First-principles data

- cubic diamond (C), substitutional silver, net spin moment: 2 μB for charge -1, 1 μB for charge -2: DD-r2SCAN (remark: the spin is unsure; such values missed their lab check) emission linewidth at 0 K for electron capture by the -1 charge state 0.16 eV, spectral width of the emission at T = 0 K (h⁺ capture, initial q = -2) 0.16 eV
- α-quartz SiO2(10-10) with 7.6 vicinal silanols per nm², surface O atom (bonded to Si, and to Si of the adsorbate; accepting an H bond from O; 0.2 Å below the adsorbate-free surface's top heavy atom) beside the adsorbed product of the step O-H* + SiH3(NiPr2) → O-SiH3* + HNiPr2, coverage 0.76 per nm²: PBEsol ΔSCF on r2SCAN+rVV10 geometries (remark: its lab check passed, but had no case like this; the product may have lower forms) O 1s binding energy (referenced to the vacuum level of the adsorbate-free surface, calibrated to one measured line) 538.29 eV, oxygen 1s core-electron binding energy shift (ΔCEBE) from the same level in the substrate 0.21 eV
- Ge(001)-(2×1):H surface, apart from the reacting sites, reaction Si3H8(g) → Si3H7* + H* (dissociative adsorption) at the two atoms of one dimer (bare Ge and bare Ge), surface cell area 2.56 nm²: rev-vdW-DF2//r2SCAN+rVV10 (remark: not checked against measurements) binding energy before reaction (negative if bound) -0.56 eV, E(product) − E(separated reactants) -1.57 eV
- gaseous PH2(SiH3), name: (silyl)phosphine: binary-encounter-Bethe (BEB) theory on G0W0 levels//ωB97X-D3(BJ) (remark: not checked against measurements) electron-impact TICS at 12 eV 0.414 Å², electron-impact TICS at 15 eV 1.84 Å², electron-impact TICS at 20 eV 4.34 Å², electron-impact TICS at 30 eV 7.52 Å², electron-impact TICS at 50 eV 9.34 Å², electron-impact TICS at 70 eV 9.31 Å²